First-principles data

An N atom (bonded to 2 C and In, and to Zn of the surface) of intact adsorbed In(NMe2)3 on bare amorphous InGaZnO4 (coverage 0.86 per nm²) was studied in HSE06 ΔSCF on r²SCAN+rVV10 geometries (remark: its lab check passed, but had no case like this; one small patch, and a learned potential made the glass), where its N 1s binding energy (referenced to the vacuum level of the adsorbate-free surface, calibrated to one measured line) equals 404.52 eV. Within HSE06 ΔSCF on r²SCAN+rVV10 geometries, an N atom (bonded to 2 C and Hf, and to Si of the surface) of intact adsorbed Hf(NEtMe)4 on amorphous SiO2 surface with OH at an areal density of 4.1 nm⁻² (areal coverage of 0.69 per square nanometer) (remark: its lab check passed, but had no case like this; one small patch, and a learned potential made the glass; the surface is metastable, as it has a lower form; at best metastable, as a reacted form is lower) is found to have a N 1s binding energy (referenced to the vacuum level of the adsorbate-free surface, calibrated to one measured line) of 404.56 eV. Within PBEsol ΔSCF on r²SCAN+rVV10 geometries, an N atom (in C11H24N3Zr; bonded to 2 C and Zr; accepting an H bond from O; one of 2 alike) of reacted ZrCp(NMe2)3 (turned into C11H24N3Zr (with H from the slab, on O)) on Si(100)(2×1) with 0.5 ML OH and 0.5 ML H paired on each dimer, with OH confined to one side of the row (areal coverage of 0.85 per square nanometer) (remark: its lab check passed, but had no case like this; other products may be lower) is found to have a N 1s binding energy (referenced to the vacuum level of the adsorbate-free surface, calibrated to one measured line) of 402.25 eV. A surface N atom (bonded to 3 Al, and to Al of the adsorbate; level with the adsorbate-free surface's top heavy atom; one of 2 alike) beside reacted AlMe3 (split into C2H6Al (on Al and N) and CH3 (on Al)) on bare AlN(10-10) surface (areal coverage of 1.08 per square nanometer) was studied in PBEsol ΔSCF on r²SCAN+rVV10 geometries (remark: its lab check passed, but had no case like this; other products may be lower), where its N 1s binding energy (referenced to the vacuum level of the adsorbate-free surface, calibrated to one measured line) equals 401.22 eV and its binding energy offset of the nitrogen 1s photoemission peak from the substrate's own peak equals -0.13 eV. Within PBEsol ΔSCF on r²SCAN+rVV10 geometries, a surface N atom (bonded to 2 Si, and to Mg of the adsorbate; 1.5 Å below the adsorbate-free surface's top heavy atom) beside the adsorbed product of the step N-H* + MgCp2 → N-Mg(C5H5)* + CpH on β-Si3N4(0001) with 6.0 NH2 and 6.0 NH per nm² (coverage 0.67 per nm²) (remark: its lab check passed, but had no case like this; the product may have lower forms) is found to have a N 1s binding energy (referenced to the vacuum level of the adsorbate-free surface, calibrated to one measured line) of 399.42 eV and a binding energy offset of the nitrogen 1s photoemission peak from the substrate's own peak of -1.13 eV. An N atom (bonded to N and C, and to Ti of the surface) of intact adsorbed benzotriazole on bare TiN(100) surface (areal coverage of 0.86 per square nanometer) was studied in PBEsol ΔSCF on r²SCAN+rVV10 geometries (remark: its lab check passed, but had no case like this), where its BE(N 1s) relative to the Fermi edge with single-line experimental calibration equals 399.45 eV and its binding energy offset of the nitrogen 1s photoemission peak from the substrate's own peak equals 2.01 eV. Within r²SCAN ΔSCF, an N atom (bonded to 5 Ta at 2.22 to 2.45 Å and 1 Hf at 2.36 Å; in the electrode's outer plane) in a stack of amorphous HfO2 between TaN(001) electrodes (remark: atoms' shifts narrowly missed their lab check; one small model of the interface) is found to have a N 1s XPS peak position in binding energy (E_F = 0, calibrated to one measured peak) of 397.48 eV and an E_B(N 1s) − mean E_B(N 1s, electrode interior) of -0.40 eV. Within r²SCAN ΔSCF on r²SCAN+rVV10 geometries, an N atom (bonded to H, and to O of the surface; accepting 2 H bonds from O) of intact adsorbed NH on hydroxylated α-Al2O3 (0001) facet with bridge-bonded OH at a surface concentration of 15.3/nm² (areal coverage of 0.73 per square nanometer) (remark: at best metastable, as a reacted form is lower; less sure, as electrons probably drifted into a level that the hole pulls down) is found to have a N 1s binding energy (referenced to the vacuum level of the adsorbate-free surface, calibrated to one measured line) of 402.20 eV. Within RPBE ΔSCF on r²SCAN+rVV10 geometries, an N atom (bonded to 2 Ta of the surface) of reacted NF3 (split into N (on Ta) and 3 × F (on Ta)) on distorted, bare (100) slab of cubic TaN (areal coverage of 0.65 per square nanometer) (remark: its lab check passed, but had no case like this; the thin slab distorts; the surface is metastable, as it has a lower form; the slab is probably too thin, so it may be 0.4 eV off; other products may be lower) is found to have a BE(N 1s) relative to the Fermi edge with single-line experimental calibration of 396.42 eV and a binding energy offset of the nitrogen 1s photoemission peak from the substrate's own peak of -2.03 eV. Within PBEsol ΔSCF on r²SCAN+rVV10 geometries, an N atom (bonded to 2 C and Hf) of intact adsorbed HfCp(NMe2)3 on bare RuAl(110) surface (areal coverage of 1.00 per square nanometer) (remark: its lab check passed, but had no case like this; partly dissociated, with a bond stretched by over 18%; at best metastable, as a reacted form is lower; the hole is probably overscreened in this small cell; a charge-transfer final state, so the main line may lie higher) is found to have a BE(N 1s) relative to the Fermi edge with single-line experimental calibration of 398.05 eV. Within r²SCAN ΔSCF on r²SCAN+rVV10 geometries, an N atom (in C8H24N4Ta; bonded to 2 C and Ta; N-C 1.44 to 1.45 Å, N-Ta 2.03 Å) of reacted Ta(NMe2)5 (split into C8H24N4Ta (on Si and Ti) and C2H6N (on Ti)) on TiSi2(001) (Strukturbericht C54, clean surface) (areal coverage of 0.64 per square nanometer) (remark: its lab check passed, but had no case like this; the thin slab distorts; the surface is metastable, as it has a lower form; other products may be lower) is found to have a BE(N 1s) relative to the Fermi edge with single-line experimental calibration of 398.07 eV. Within PBEsol ΔSCF on r²SCAN+rVV10 geometries, an N atom (in C6H17N3Si; bonded to 2 C and Si, and to W of the surface; N-C 1.47 to 1.48 Å, N-Si 1.85 Å, N-surface W 2.31 Å) of reacted SiH(NMe2)3 (split into C6H18N3Si (on W) and H (on W)) on bare (110)-oriented tungsten surface (areal coverage of 0.88 per square nanometer) (remark: its lab check passed, but had no case like this; other products may be lower) is found to have a BE(N 1s) relative to the Fermi edge with single-line experimental calibration of 399.26 eV. An N atom (in C6H18HfN3; bonded to 2 C and Hf, and to Zn of the surface; one of 2 alike) of the adsorbed product of the step O-H* + Hf(NMe2)4 → O-Hf(NMe2)3* + HNMe2 on hydroxylated wurtzite ZnO(0001), with 5.6 bridging OH per nm² (coverage 0.92 per nm²) was studied in PBEsol ΔSCF on r²SCAN+rVV10 geometries (remark: its lab check passed, but had no case like this; the slab has an unscreened polarization field; the slab's own field lowers the top's lines by roughly 0.2 eV against the substrate's; the product may have lower forms), where its N 1s binding energy (referenced to the vacuum level of the adsorbate-free surface, calibrated to one measured line) equals 401.13 eV. Within PBEsol ΔSCF on HSE06 geometries, an added N atom (bonded to 1 N at 1.51 Å, 2 Zn at 1.97 to 1.98 Å and 1 Hf at 2.16 Å; 1.1 Å into the amorphous InGaZn4O7 from the interface) at an O vacancy with 2 N in place of 2 O beside it (charge +2; 0.8 Å into the amorphous InGaZn4O7 from the interface) in a stack of amorphous InGaZn4O7 with an amorphous HfO2 overlayer (remark: atoms' shifts narrowly missed their lab check; one small model of the interface; includes a wider rearrangement of the stack; atoms move off their sites) is found to have a N 1s core level to amorphous InGaZn4O7 VBM energy separation (calibrated to one measured peak) of 396.44 eV. An N atom (bonded to 2 C and Si, and to Ir of the surface; one of 2 alike) of intact adsorbed SiMe2(NMe2)2 on bare (111)-oriented iridium surface (areal coverage of 0.98 per square nanometer) was studied in r²SCAN ΔSCF on r²SCAN+rVV10 geometries (remark: its lab check passed, but had no case like this), where its BE(N 1s) relative to the Fermi edge with single-line experimental calibration equals 399.59 eV. An added N atom (bonded to 3 C at 1.54 to 1.58 Å; 3.2 Å into the 4H-SiC from the interface at the Si face (0001) of 4H-SiC) at a C vacancy with 3 N in place of 3 Si beside it (charge +2; spin moment 1 μB; 3.7 Å into the 4H-SiC from the interface at the Si face (0001) of 4H-SiC) in a stack of SiO2 on polar 4H-SiC surfaces was studied in HSE06 ΔSCF (remark: atoms' shifts narrowly missed their lab check; one small model of the interface; the mean of any spin-split line; includes a wider rearrangement of the stack; atoms move off their sites), where its N 1s binding energy relative to the 4H-SiC valence band maximum, calibrated to one measured line equals 398.29 eV. Within r²SCAN ΔSCF, an N atom (bonded to 4 Ti at 1.91 to 2.18 Å; 0.3 Å into the electrode from the electrode's outer plane) in a stack of monoclinic HfO2(010) between TiN(001) electrodes with 7.5 more O per nm² (remark: atoms' shifts narrowly missed their lab check; one small model of the interface) is found to have a N 1s XPS peak position in binding energy (E_F = 0, calibrated to one measured peak) of 395.91 eV and an E_B(N 1s) − mean E_B(N 1s, electrode interior) of -1.15 eV. Within PBEsol ΔSCF on r²SCAN+rVV10 geometries, an N atom (in C8H24N4Ta; bonded to 2 C and Ta; N-C 1.44 Å, N-Ta 2.07 Å) of reacted Ta(NMe2)5 (split into C8H24N4Ta (on Ru) and C2H6N (on Ru)) on bare (0001)-oriented ruthenium surface (areal coverage of 0.99 per square nanometer) (remark: its lab check passed, but had no case like this; other products may be lower; the hole is probably overscreened in this small cell; a charge-transfer final state, so the main line may lie higher) is found to have a BE(N 1s) relative to the Fermi edge with single-line experimental calibration of 398.13 eV. Within PBEsol ΔSCF on r²SCAN+rVV10 geometries, an N atom (bonded to 2 C and Si, and to Co of the surface) of intact adsorbed SiMe3(NMe2) on bare Co(0001) (coverage 1.19 per nm²) (remark: its lab check passed, but had no case like this) is found to have a BE(N 1s) relative to the Fermi edge with single-line experimental calibration of 399.23 eV. An N atom (in C2H6N; bonded to 2 C, and to 2 In of the surface) of the adsorbed product of the step SiMe3(NMe2) → SiMe3* + NMe2* on bare (111) surface of cubic bixbyite In2O3 (areal coverage of 0.56 per square nanometer) was studied in r²SCAN ΔSCF on r²SCAN+rVV10 geometries (remark: its lab check passed, but had no case like this; the product may have lower forms), where its N 1s binding energy (referenced to the vacuum level of the adsorbate-free surface, calibrated to one measured line) equals 402.89 eV. An N atom (bonded to N and C, and to Hf of the surface) of intact adsorbed benzotriazole on amorphous HfO2 surface with OH at an areal density of 6.7 nm⁻² (areal coverage of 0.84 per square nanometer) was studied in r²SCAN ΔSCF on r²SCAN+rVV10 geometries (remark: its lab check passed, but had no case like this; one small patch, and a learned potential made the glass), where its N 1s binding energy (referenced to the vacuum level of the adsorbate-free surface, calibrated to one measured line) equals 404.65 eV.